Computed values

formula	symmetry	case	functional	remark	result
Pd3Pt3NiSn	Amm2, orthorhombic	-	SOGGA	-	cell volume per atom 15 A^3/atom
Ga5AlN3P3	Cm, monoclinic	neutral vacancy on the Ga sublattice (VGa) (next to 4 P), 36-atom cell, from the pure elements	hybrid DFT (HSE06)	doubtful: it includes the strain energy of another functional's geometry	formation energy E_f 2.8 eV
Mn2FeSi	I4/mmm	neutral Mn-on-Fe antisite, 32-atom cell, from the pure elements	DFT (PBEsol)	doubtful	formation energy E_f 0.1 eV
Ba2NiSbO6	Fm-3m, cubic	Sb-site Si (SiSb), 1 in 4	BLYP	-	density of electronic states g(E) within roughly 0.4 eV on either side of the Fermi level 0.617 states/eV per atom
Cu2ZnI4	I-42m, tetragonal	neutral I-on-Cu antisite defect (ICu), 35-atom cell, from the pure elements	DFT (r2SCAN)	-	formation energy E_f 1.3 eV
Bi2Si2O7 (110)	C2/m, monoclinic	5.6 Å film	SG4	-	electron affinity 3.4 eV
Ta8Cr	I4/mmm	neutral Ta vacancy (14-fold site), 27-atom cell, Ta-rich	DFT (r2SCAN)	-	formation energy E_f 3.8 eV
Zr6TeSe5	P-62m, hexagonal	-	DFT (r2SCAN)	-	polycrystalline shear wave velocity 3.085 km s⁻¹; Debye temperature from elastic wave velocities 371.7 K
TiMo3	Cmmm	(010) surface, 4.5 Å film	hybrid DFT (HSE06)	doubtful	density of electronic states g(E) within roughly 0.2 eV on either side of the Fermi level 0.838 states/eV per atom
Sr3Pd	Cmcm, orthorhombic	Sr-site Ba (BaSr) (14-fold site), 1 in 18	DFT (r2SCAN)	-	a-axis length 4.292 Å; cell length b 14.19 Å; lattice constant c 10.50 Å; avg. dopant–NN distance (2 neighbors) 3.122 Å; relative variation of the volume per atom 0.990 %
pyrite-type PtN2	-	N-site Ni (NiN), 1 in 16	DFT (r2SCAN)	-	net spin magnetisation per cell 1 μ_B; highest spin magnetic moment among all atomic sites 0.577 μ_B
wurtz-stannite Cu2ZnSiS4	-	S-site I (IS) (site 1 of 3), 12.5% I	hybrid DFT (HSE06)	-	a-axis length 7.404 Å; cell length b 6.802 Å; lattice constant c 6.273 Å; avg. dopant–NN distance (4 neighbors) 2.746 Å; relative variation of the volume per atom 7.679 %